Simulation summary

Q: What does ωB97X-D3(BJ) give for gaseous MgF2⁻ (doublet, anion of: magnesium difluoride)?
A: The Hirshfeld charge of the magnesium atom is 0.01 e, the Hirshfeld charge on each F atom is -0.51 e, the Hirshfeld spin population ρ_spin(Mg) is 0.94 and the integrated spin density on each F atom (Hirshfeld partitioning) is 0.03.

Q: What does ωB97X-D3(BJ) give for gaseous Mg(OH)(OEt)⁻ (doublet, anion of: ethoxo(hydroxo)magnesium)?
A: The Hirshfeld charge of the magnesium atom is 0.04 e, the Hirshfeld partial charge of the OH fragment is -0.48 e, the Hirshfeld fragment charge of the ethoxido ligand is -0.56 e, the Hirshfeld spin population ρ_spin(Mg) is 0.89, the spin population (Hirshfeld) of the hydroxido ligand is 0.06 and the net Hirshfeld spin of the OC2H5 fragment is 0.04.

Task: estimate the ωB97X-D3(BJ) result for gaseous Mg(OMe)2⁻ (doublet, anion of: dimethoxomagnesium).
Answer: Hirshfeld charge of the magnesium atom 0.11 e, q_min (Hirshfeld, one OMe ligand) -0.56 e, maximum methoxo ligand charge (Hirshfeld) -0.54 e, Hirshfeld spin population ρ_spin(Mg) 0.88, lowest single-ligand methoxide spin population (Hirshfeld analysis) 0.04 and maximum Hirshfeld α − β electron population of a single OMe ligand 0.08